DFT results

zinc blende GeSi (#216), Hg_Si center, an ordered alloy, charge +1, spin 3/2, about Td symmetry, nucleus: Si with 4 Ge at 2.38 to 2.40 Å, 3.96 Å from the atom with the most spin, mean of 12 alike by r2SCAN on HSE06 geometries (remark: the ground state is unsure; probably depends on the cell's size; sensitive to the k-mesh; the isotropic part lacks core polarization) -> isotropic ²⁹Si hyperfine coupling a -1.73 MHz, axial ²⁹Si hyperfine coupling b (A∥ = a + 2b) -1.12 MHz
SiC (F-43m), in compression along [110], other stresses relaxed by r²SCAN -> lowest phonon frequency (over a small supercell's wavevectors without the translations, negative if imaginary, at 12% compressive strain) 6.75 THz
rutile SnO2 (P42/mnm), Mn on Sn's site, net spin 3 μB at charge 0 and 4 μB at charge -1 by r²SCAN (remark: one charge would lose its carrier to a band; such values missed their lab check) -> relaxation energy (charge 0, from the geometry of charge -1) 0.97 eV, Huang Rhys factor (charge 0, from the geometry of charge -1) 18, effective phonon energy (charge 0, along the 0/-1 configuration coordinate) 49 meV, effective phonon energy (charge -1, along the 0/-1 configuration coordinate) 45 meV, emission width at 0 K (hole capture at charge -1) 0.53 eV
amorphous mixed oxide of indium, gallium and zinc in the atomic proportions 1:3:2, O atom (bonded to 2 In and 1 Zn at 2.00 to 2.04 Å), defect-free, quenched sample 6 by LAK on r2SCAN geometries (remark: such values missed their lab check; a learned potential made the glass) -> quadrupole coupling C_Q of ¹⁷O 5.17 MHz
cubic Y2O3 (Ia-3), Ge on Y's site, on the Y site with 6 O neighbours at a mean 2.28 Å, net spin 1 μB at charge -2 and 0 μB at charge -3 by DD-r2SCAN (remark: the host also self-traps holes; such values missed their lab check) -> vertical emission energy if radiative (hole capture at charge -3) 5.16 eV
α-alumina (#167), Hg_Al center, charge 0, spin 1/2, about C1 symmetry, nucleus: Hg with 6 O at 2.05 to 2.31 Å, part of the defect, 2.2 Å from the atom with the most spin by HSE06 (remark: the isotropic part lacks core polarization) -> principal ¹⁹⁹Hg hyperfine value (smallest in size) -1162 MHz, principal ¹⁹⁹Hg hyperfine value (middle in size) -1527 MHz, principal ¹⁹⁹Hg hyperfine value (largest in size) -1656 MHz
reaction N2H4* + F* → NH2NH* + HF* on the Ir(100) surface by rev-vdW-DF2 (remark: not checked against measurements) -> reaction energy (each species adsorbed separately) 0.08 eV
single Cl-for-O substitution in amorphous-phase Ga2O3, at an O site originally bonded to Ga at 1.81 Å, Ga at 1.87 Å, Ga at 1.92 Å by HSE06 (remark: a learned potential made the glass; not checked against measurements; one site in one model) -> Fermi level, counted upwards from the conduction band minimum, at which the ion takes two electrons and parts into a neutral O vacancy and a distant ion (charge +1) -0.69 eV